Simulation summary

1. CaSnTe2 in P-3m1, no. 164: the study of doping limits (r²SCAN, against HSE06's band edges) p-type doping limit above the valence-band top -0.58 eV, n-type doping limit below the conduction-band bottom 1.16 eV
2. CaGa in Cmcm, no. 63: r2SCAN energy of formation -0.54 eV per atom